Simulation summary

cryolite-type Na3ScCl6 / r2SCAN+rVV10 / heat of formation: -2.30 eV per atom
ordered CdTe<sub>0.5</sub>Se<sub>0.5</sub> [No. 122] / r2SCAN / heat of formation: -0.66 eV per atom
HgBr<sub>4</sub> [No. 87] / r2SCAN+D4 / mean atomic volume: 30.8 Å³/atom
zinc metaborate [No. 18] / PBE / mean atomic volume: 13.0 Å³/atom
GaCo<sub>4</sub>Fe<sub>3</sub> [No. 123] / r2SCAN / largest atom-resolved magnetic moment: 3.07 μ_B / μ<sub>0M</sub>: 1.90 T / absolute DOS spin polarization at E<sub>F</sub>: 80 % / energy change from FM to the most stable non-FM ordering: 241 meV per magnetic atom
HgB<sub>2</sub>S<sub>4</sub> [No. 40] / r2SCAN+rVV10 / calculated energy band gap: 0.80 eV
SrAg<sub>2</sub>SiS<sub>4</sub> [No. 121] / PBE / mean atomic volume: 22.4 Å³/atom
MnZn2As2 [P-4m2] / r2SCAN / mean atomic volume: 20.3 Å³/atom
SnCl<sub>2</sub> [No. 31] / r2SCAN+rVV10 / net magnetic moment μ: 0.00 μ_B/atom
Li2AcSi2 [I4/mmm] / r2SCAN / mean atomic volume: 21.4 Å³/atom
Ni<sub>3</sub>Sb [No. 59] / PBE / heat of formation: -0.13 eV per atom [measured: formation enthalpy = -75.3 kJ/mol, or -0.195 eV/atom (δ)]
NbCl<sub>2</sub>F<sub>2</sub> [No. 71] / r2SCAN+rVV10 / mean atomic volume: 18.9 Å³/atom
SrO [No. 221] / r2SCAN / heat of formation: -2.60 eV per atom [measured: SrO (NaCl type, Fm-3m): formation enthalpy = -592 kJ/mol (298 K)]
MnIr [P63/mmc] / PBE / net magnetic moment μ: 0.00 μ_B/atom
In<sub>4</sub>Pt<sub>5</sub>Pa<sub>2</sub> [No. 160] / r2SCAN / mean atomic volume: 20.9 Å³/atom
VCrLiO<sub>3</sub> [No. 5] / HSE06 / electronic band gap at the HSE06 level: 2.67 eV
CuKP [No. 194] / r2SCAN / heat of formation: -0.33 eV per atom
CuLiRb<sub>2</sub>O<sub>2</sub> [No. 139] / r2SCAN / mean atomic volume: 20.7 Å³/atom
BeSO<sub>4</sub> [No. 82] / GW (G0W0@r2SCAN) / calculated energy band gap: 11.08 eV
Pt<sub>3</sub>Lu<sub>4</sub>Sb<sub>4</sub> [No. 215] / r2SCAN+rVV10 / heat of formation: -1.24 eV per atom
ReMnF<sub>6</sub> [No. 87] / r2SCAN with spin-orbit coupling in second variation / r2SCAN m<sub>orb</sub> at the site with the largest local moment: 0.008 μ_B
SnCa<sub>2</sub>I<sub>6</sub> [No. 164] / HSE06 / calculated smallest direct band-gap energy E<sub>g</sub>,dir: 2.84 eV
CoCuRb<sub>3</sub>O<sub>5</sub> [No. 1] / r2SCAN / net magnetic moment μ: 0.00 μ_B/atom
Rb2WO4 [C2/m] / G0W0 with the Bethe-Salpeter equation (from r2SCAN) (remark: estimated for the indirect exciton, with the direct one at 5.74 eV) / calculated E<sub>g</sub>^opt (G0W0+BSE): 5.57 eV